DFT results

With PBEsol, we obtain for the band of the Si-O stretch of OH bonded to Si (mixed with the Si-O stretch of O bonded to Hf and Si; the higher in wavenumber of 2 such; one mode per cell) at the reacting site after the step O-H* + O-HfCl3* → (O)2HfCl2* + HCl (earlier: HfCl4 binds at O-H and loses Cl as HCl) on amorphous SiO2 surface carrying 4.1 × 10¹⁴ OH/cm² (in-plane cell area of 1.5 nm²) (remark: one small patch, and a learned potential made the glass; the product may have lower forms) an average length of the stretching bonds of 1.608 angstrom.